DFT results

a shorted capacitor of polar (Pca21) HfO2 (001) between Pt(110) electrodes, 8 cation planes thick, fcc Pt strained to fit the film, abrupt single-domain model, polarization counted from cubic fluorite, polarized from bottom to top, with one O moved from the film's outermost layer into the electrode at the top interface, one per 79 Å², neutral cell / r²SCAN+rVV10 (remark: not checked against measurements; the electrode is strained by up to 6.2%; an electrode reconstructed; the defect may be spread over several sites) / number of electrons that the defect gives the bottom electrode's own atoms (Bader) 0.07 / number of electrons that the defect gives the top electrode's own atoms (Bader) 0.10 / Bader charge of the moved O -0.77 e / depth of the moved O past the electrode's first metal plane 1.59 Å
amorphous In-Ga-Zn oxide (In:Ga:Zn = 1:4:1), O atom (bonded to 1 In and 2 Ga at 1.84 to 2.15 Å), defect-free, quenched sample 4 / r²SCAN with semicore states (remark: such values missed their lab check; a learned potential made the glass) / quadrupole coupling C_Q of ¹⁷O 5.76 MHz
amorphous In-Zn oxide (In:Zn = 1:3), In atom (bonded to 5 O; to 6 O without the defect; 2.70 Å from the defect) at an O vacancy holding one H (charge -1; as H on metal; the missing O was bonded to 3 In and 1 Zn; nearest metals In at 1.6 Å, In at 2.0 Å, Zn at 2.3 Å, In at 2.7 Å and In at 3.6 Å) / HSE06 on r²SCAN geometries (remark: such values missed their lab check, which had only other elements; a learned potential made the glass; it may ionize in a larger cell; metals trap two of the electrons, and in HSE06 such forms are almost never as stable as charge +1) / quadrupole coupling C_Q of ¹¹⁵In -260 MHz
ZnI_ads + H_ads → Zn_ads + HI_ads on the (111) surface of copper / RPBE//rev-vdW-DF2 (remark: this method puts whole depositions too far uphill; an adsorbate has partly split) / reaction energy (each species adsorbed separately) 1.39 eV
a bilayer of HfSSe (S-Hf-Se from the bottom) on HfS2 with its upper layer shifted 7/12 of the cell's long diagonal from AbC CaB stacking, sites lettered from the bottom, anions in capitals, strained to a common lattice, AbC AbC is at 1/3 / r²SCAN+rVV10 (remark: not checked against measurements) / energy relative to AbC AbC stacking 23.58 meV per unit cell / interlayer spacing between the facing atomic planes 3.182 Å / electrostatic potential step (vacuum above minus below) -36.9 mV
monoclinic ZrO2 [P21/c, #14], Tc_Zr center, spin state with total moment 2 μB for defect charge -3 and 1 μB for defect charge -4, metastable form of the defect at charge -4 / HISS (remark: one charge is never the lowest (negative U); the spin is unsure; a lower electronic state was found; one charge would lose its carrier to a band; such values missed their lab check) / vertical photoionization energy (electron release from charge -4) 1.36 eV
Zr substituting for Hf at the (110) twin boundary in monoclinic HfO2, charge 0, one solute atom per 1.15 nm² / DD-PBE0 (remark: not checked against measurements) / segregation energy from a substitutional site in bulk HfO2 (negative if bound) (most stable site) -0.03 eV
amorphous InGaZnO4 (cooled at 3 K/ps), Ga atom (bonded to 4 O; 3.38 Å from the defect) at an O vacancy holding one H (charge +1; as H on metal; the missing O was bonded to 1 In, 1 Ga and 1 Zn; nearest metals Ga at 1.9 Å, Zn at 1.9 Å, In at 2.2 Å, Ga at 3.5 Å and Ga at 3.5 Å) / LAK on r²SCAN geometries (remark: such values missed their lab check; a learned potential made the glass) / quadrupole coupling C_Q of ⁷¹Ga 18.4 MHz
B2H6 on the unpassivated (10-10) face of wurtzite ZnO, molecular adsorption, coverage 0.75 nm⁻² / HSE06-D3//r²SCAN+rVV10 (remark: not checked against measurements; at best metastable, as a reacted form is lower in r2SCAN+rVV10) / adsorption energy (negative if bound) -0.68 eV
(110)-oriented Si slab with one Si-H bond per top atom, to which 1.6 HCl per nm² is then added, recoil ejection of SiHCl2 from the surface, one run with SiHCl2 recoiling as a unit at an initial 4.212 eV along the outward normal, bound to the surface by 1 Si–Si bond, its Si starting 1.09 Å below the uppermost atom, 1.25 nm² supercell at 0 K / r²SCAN molecular dynamics / kinetic energy of the SiHCl2 along the normal (at 18.39 fs) 3.62 eV / kinetic energy of the SiHCl2 along the normal (at 40.39 fs) 2.56 eV / kinetic energy of the SiHCl2 along the normal (at 64.59 fs) 1.61 eV / kinetic energy of the SiHCl2 along the normal (at 97.59 fs) 0.73 eV / kinetic energy of the SiHCl2 along the normal (at 156.99 fs) 0.21 eV
NiF2 surface with (110) orientation, top Ni atom (originally bonded to 5 F) carrying 2 Me2amd (the surface has 2 F fewer; Me2amd = N,N'-dimethylacetamidinate), 1.20 nm² slab cell / r²SCAN+rVV10 (remark: crowded by its periodic images) / Bader charge of the Ni atom 1.36 e / total Bader charge of the ligands -0.95 e / outward displacement of the Ni atom 0.67 Å / length of the Ni atom's shortest bond to the surface 2.01 Å / number of the Ni atom's remaining bonds to the surface 2
decomposition of chemisorbed or physisorbed AlClF2 to surface-bound AlClF and F on Al/Ru-terminated RuAl(110) / rev-vdW-DF2 / Al-F distance in the transition state (breaking bond) 2.97 Å / magnitude of the transition state's imaginary frequency (rigid slab) 15 cm-1 / net Bader charge on the adsorbate in the transition state -0.34 e / zero-point correction to the forward barrier -0.02 eV
freestanding ZrO2 membrane with (111) faces and 6 cation layers, derived from the polar oIII polymorph (Pca2_1), polar axis ∥ c, 1×2 cell (92 Å²), per cell: 2 OH⁻ added on the (+) face, as many H⁺ on the (−) face, 2 mid-film Zr replaced by Y, 1 O vacancy / r²SCAN+rVV10 (remark: not checked against measurements; sensitive to the arrangement of H; the k-mesh can miss a band edge) / ionisation energy (polarization's positive face) 6.15 eV / ionisation energy (polarization's negative face) 6.24 eV / electron affinity (polarization's positive face) 2.07 eV / electron affinity (polarization's negative face) 2.16 eV / computed band gap (counting any surface states) 4.08 eV
a-In-Ga-O (cation ratio In:Ga = 1:2), In atom (with a share of the trapped electrons; neighbours O at 2.06, 2.13, 2.15 and 2.45 Å; nearest metal Ga at 2.82 Å; 1.82 Å from the defect) at an O vacancy (charge 0; the missing O was bonded to 2 In and 2 Ga; nearest metals Ga at 1.5 Å, In at 1.8 Å, In at 2.2 Å, Ga at 2.5 Å and Ga at 3.7 Å) / r2SCAN (remark: not checked against measurements; a learned potential made the glass; with the core hole its sign may differ) / initial-state In 1s binding-energy shift (relative to its element's mean in the defect-free film) 0.44 eV / initial-state In 1s binding-energy shift (relative to the same atom without the defect) 0.17 eV
(001)-oriented anatase TiO2 after surface hydroxylation (4.7 × 10¹⁴ terminal OH groups/cm²), O atom (bonded to H and C, and to Ti of the surface) of intact adsorbed EtOH, adsorption density 0.78 nm⁻² / HSE06 ΔSCF on r²SCAN+rVV10 geometries (remark: not checked against measurements; the real surface's full reconstruction is left out) / core-level O 1s binding-energy shift (relative to O bonded to H and C in gaseous EtOH) 0.51 eV
perovskite CaTiO3 with 1 Pb for Ca in 8 formula units, stress-free, space group Pm, pseudocubic axes a ≤ b ≤ c / PBEsol (remark: not checked against measurements; the perovskite cell's tilts and polarity may come from its cation order; the cell is polar, so this may be a frozen ferroelectric's response; includes local shifts around the defects) / ionic polarization from formal charges 11.9 μC/cm²
amorphous In-Ga-Zn oxide (In:Ga:Zn = 1:1:4), H atom (neighbours Zn at 1.59 Å (which has 3 O), Zn at 1.90 Å (3 O); nearest O at 2.57 and 2.81 Å) at an O vacancy holding one H (charge -1; as H on metal; the missing O was bonded to 1 Ga and 2 Zn; nearest metals Zn at 1.4 Å, Ga at 1.8 Å, Zn at 2.0 Å, Zn at 3.4 Å and In at 3.6 Å) / r2SCAN (remark: such values missed their lab check, which had only other elements; a learned potential made the glass; it may ionize in a larger cell; metals trap two of the electrons, and in HSE06 such forms are almost never as stable as charge +1) / quadrupole coupling C_Q of ²H 0.060 MHz / field-gradient asymmetry η 0.28
cubic NbN [Fm-3m, #225], [111] compression with full transverse and shear relaxation / r2SCAN (remark: in r2SCAN the structure is unstable, or nearly so, even before it's strained) / shortest Nb-N distance (among the unstrained crystal's neighbours, at the highest stress) 2.21 Å / longest Nb-N distance (among the unstrained crystal's neighbours, at the highest stress) 2.21 Å
reaction TiCpCl3* → TiCl3* + (Cp)* on Al-terminated Al3Ti(110) precovered with 17.1 Al per nm², slab cell with a surface area of 1.4 nm² / harmonic transition-state theory on RPBE//rev-vdW-DF2 (remark: the barrier may be too high, as the path starts above the reactants' lowest state; DFT didn't follow the whole path; may be too fast, as any rise to the separated fragments isn't counted) / log10 of the forward rate constant in s⁻¹ (200 °C) -2.5 / log10 of the forward rate constant in s⁻¹ (300 °C) 0.2 / log10 of the forward rate constant in s⁻¹ (400 °C) 2.2 / log10 of the reaction probability per collision from the gas (300 °C) -17.3
Ge(100)-(2×1) slab with one OH at the same end of every dimer in a row and one H at the opposite end, Cl atom (bonded to Mo; one of 2 alike) of intact adsorbed MoO2Cl2, adsorption density 0.78 nm⁻² / PBEsol ΔSCF on r²SCAN+rVV10 geometries (remark: its lab check passed, but had no case like this; less sure, as electrons probably drifted into a level that the hole pulls down) / core-level Cl 2p3/2 binding energy (from the vacuum level of the adsorbate-free surface, calibrated to one measured line) 203.57 eV
AlH(CH3)2* → AlH(CH3)* + CH3* on the (111) face of Al3Sc, Al/Sc-terminated, with 8.6 CH3 nm⁻² preadsorbed, slab cell with a surface area of 1.16 nm² / r²SCAN+rVV10//rev-vdW-DF2 (remark: this method puts whole depositions too far uphill; the layer rearranges into a higher form than its reference, and a lower one may exist) / reaction energy (each species adsorbed separately) 0.98 eV
non-crystalline In–Ga–Zn oxide with [In]:[Ga]:[Zn] = 1:1:2, O atom (neighbours Ga at 1.85 Å (which has 4 O), Ga at 1.92 Å (4 O), In at 2.10 Å (6 O); 2.37 Å from the defect) at interstitial H (charge -1; as H on metal; nearest metals Ga at 1.7 Å, Zn at 1.8 Å, Zn at 2.3 Å, Ga at 2.4 Å and Ga at 3.5 Å) / r²SCAN ΔSCF (remark: not checked against measurements; a learned potential made the glass; usually not the lowest form at this charge; without the cell's charged background, about 0.2 eV higher per unit of positive charge) / core-level O 1s binding-energy shift (relative to its element's mean in the defect-free film) -0.16 eV
reaction Al(N(CH3)2)2I* → Al(N(CH3)2)I* + N(CH3)2* on Al-terminated D023-ZrAl3(110) / harmonic transition-state theory on RPBE//rev-vdW-DF2 / log10 of the forward rate constant in s⁻¹ (200 °C) 7.4 / log10 of the forward rate constant in s⁻¹ (300 °C) 8.5 / log10 of the forward rate constant in s⁻¹ (400 °C) 9.2 / log10 of the backward rate constant in s⁻¹ (300 °C, per site at unit coverages) 2.5 / log10 of the reaction probability per collision from the gas (300 °C) -0.1
reaction Mo((CH3)3CN)2(N(CH3)2)2* → Mo((CH3)3CN)2(N(CH3)2)* + N(CH3)2* on Mo(110) precovered with 5.7 CH3 per nm², slab cell with a surface area of 1.75 nm² / harmonic transition-state theory on RPBE//rev-vdW-DF2 (remark: the saddle has no imaginary mode on a rigid slab; getting through the layer probably has a higher barrier; may be too fast, as any rise to the separated fragments isn't counted) / log10 of the reaction probability per collision from the gas (300 °C, if the layer doesn't block it) -56.6